Simulation summary

When AlInB<sub>2</sub>N<sub>4</sub> in #6 is calculated with DFT-PBEsol, the transverse sound velocity v<sub>t</sub> of the polycrystalline aggregate is 4.978 km/s and the elastic-constant Debye temperature T<sub>D</sub> is 794.1 K.

When O4 Pt1 Sr1 Zn1 in P2/m is calculated with MACE-MPA-0 (machine-learned potential), the transverse sound velocity v<sub>t</sub> of the polycrystalline aggregate is 2.357 km/s and the elastic-constant Debye temperature T<sub>D</sub> is 325.3 K.